DFT results

rSCAN predicts that the (010) surface of Cd3ZnSe2Te2 (Cm) (4.4 Å film) has an ionization energy of 5.89 eV.

LDA gives a (11-20) film of InGaNAs (about 7 Å thick (on the ordered crystal's own axes)) an ionization energy of 4.75 eV.